Crystal & Symmetry & Method & Result \\
\hline
MgPtTe2 & Immm & r²SCAN+rVV10 & maximum ρλ over the transport axes 183 ×10⁻¹⁶ Ω m² \\
orthorhombic MgTlCs2Cl5 & Immm, No. 71 & r²SCAN + SOC & SOC-corrected r2SCAN band gap 4.34 eV \\